Simulation summary

Oxygen on a lattice site in diamond cubic Si [Fd-3m, no. 227] (charge 0, C2v symmetry, local vibrational mode: the 2nd highest of 2, mostly of atoms other than the defect's O) was studied in r2SCAN, where its harmonic vibrational frequency equals 547 cm-1, its ω_harm (64-site cell, 1 k-point) equals 545 cm-1 and its harmonic LVM frequency with the defect's ¹⁶O replaced by ¹⁸O equals 545 cm-1.
Within rev-vdW-DF2, the band of the C-C stretch of CH3 bonded to C (mixed with the wag of CH2 bonded to C and Si; one mode per cell) at the reacting site after the step O-H* + Si(nPr)Cl3 → O-Si(nPr)Cl2* + HCl on a-SiO2 with 4.1 surface OH sites per nm² (1.5 nm² per periodic cell) (remark: such values missed their lab check in r2SCAN+rVV10; one small patch, and a learned potential made the glass; the product may have lower forms) is found to have a harmonic frequency of 1021 cm-1.
Within rev-vdW-DF2, the band of the antisymmetric N-H stretch of weakly hydrogen-bonded NH2 bonded to Si (5 modes per cell) at the reacting site before the step Mo(CO)6 → Mo(CO)5* + CO on β-Si3N4(0001) functionalized with NH2 at 6.0/nm² and NH at 6.0/nm² (1.5 nm² per periodic cell) (remark: such values missed their lab check in r2SCAN+rVV10) is found to have a mean harmonic wavenumber weighted by IR intensity of 3491 cm-1.
Within r²SCAN+rVV10, the band of the bend of OH bonded to two Hf (mixed with the Hf-O stretch of OH bonded to two Hf; the 2nd highest in wavenumber of 3 such; one mode per cell) at the reacting site before the step O-HfCl3* + H2O → O-HfCl2(OH)* + HCl (earlier: HfCl4 binds at O-H and loses Cl as HCl) on (-111) facet of monoclinic HfO2 hydroxylated to 2.3 terminal and 2.3 bridging OH sites per nm² (1.3 nm² per periodic cell) (remark: such values missed their lab check in r2SCAN+rVV10; less sure, as it couples to atoms that were held) is found to have a harmonic frequency of 605 cm-1.